Simulation summary

Formula	Space group	System	Method	Remark	Result
AgZnAsO₄	I-4	-	mBJ	-	calculated minimum direct band gap 3.298 eV
TiPt₂In	Fm-3m	-	r2SCAN	-	formation energy -0.75 eV atom⁻¹
In₃AlN₃As	Cm	-	PBEsol	-	average volume per atom 16.5 Å³/atom
Cu₂ZnSiS₂Te₂	C2	biaxially strained by +1.5% in the (001) plane	PBEsol	without LO-TO splitting	highest phonon wavenumber at q = 0 (without LO–TO splitting) 440 cm^-1
CaZn	Pm-3m	-	HSE06	-	average volume per atom 25.6 Å³/atom
K3NaSe4O10	Pm	on the lattice of K3NaS4O10	r2SCAN	-	avg. NN distance rNN 1.856 Å; mean first-shell distance at the Se site 1.651 Å
hexagonal close-packed elemental ruthenium	-	-1.5% axial strain in the [11-20] direction	PET-OMAD-S (machine-learned potential)	without LO-TO splitting	highest phonon wavenumber at q = 0 (without LO–TO splitting) 252 cm^-1
Ag2In	Cmcm	-0.75% biaxial strain in the (001) plane	HSE06	without LO-TO splitting	highest phonon wavenumber at q = 0 (without LO–TO splitting) 153 cm^-1